Calculations on a surface Al atom (bonded to 6 Ru and 2 Al, and to F of the adsorbate; level with the adsorbate-free surface's top heavy atom; one of 2 alike) beside reacted CF3 (split into CF (on Ru) and 2 × F (on Al and Ru)) on bare RuAl (110) substrate (adsorbed at an areal density of 1.00/nm²) with RPBE ΔSCF on r2SCAN+rVV10 geometries (remark: its lab check passed, but had no case like this; other products may be lower) yield an Al 2p3/2 core-level shift with respect to the substrate line of 0.82 eV.
With HSE06 ΔSCF on r2SCAN+rVV10 geometries, we obtain for a surface Al atom (bonded to 2 F and O, and to C of the adsorbate; level with the adsorbate-free surface's top heavy atom) beside reacted InMe3 (split into C2H6In (on F) and CH3 (on Al)) on F-terminated amorphous Al₂O₃ (7.2 F nm⁻²) (adsorbed at an areal density of 0.90/nm²) (remark: its lab check passed, but had no case like this; one small patch, and a learned potential made the glass; the surface is metastable, as it has a lower form; other products may be lower) an Al 2p3/2 core-level shift with respect to the substrate line of 0.01 eV.
With RPBE ΔSCF on r2SCAN+rVV10 geometries, we obtain for a surface Al atom (bonded to 6 Ni and 4 Al, and to O of the adsorbate; level with the adsorbate-free surface's top heavy atom; one of 2 alike) beside reacted N2O (split into N2 (on Ni) and O (on Al and Ni)) on bare NiAl (110) substrate (adsorbed at an areal density of 1.08/nm²) (remark: its lab check passed, but had no case like this; other products may be lower) an Al 2p3/2 core-level shift with respect to the substrate line of 0.34 eV.
With HSE06 ΔSCF on r2SCAN+rVV10 geometries, we obtain for a surface Al atom (bonded to 4 N, and to Al of the adsorbate; 1.0 Å below the adsorbate-free surface's top heavy atom) beside reacted AlMe2Cl (split into CH3AlCl (on Al and N) and CH3 (on Al)) on bare AlN (101̄0) substrate (adsorbed at an areal density of 1.08/nm²) (remark: its lab check passed, but had no case like this; other products may be lower) an Al 2p3/2 core-level shift with respect to the substrate line of 0.18 eV.